r²SCAN run on hydrogen interstitial (H_i) in a-In-Ga-Mg-O with In:Ga:Mg = 1:1:1, realization no. 2 of the 154-atom cell (remark: a learned potential made the glass; not checked against measurements) finished: ⟨E⟩ over all O sites minus E of the most stable configuration found, charge state +1 = 0.77 eV, σE over all O sites, q = +1 = 0.38 eV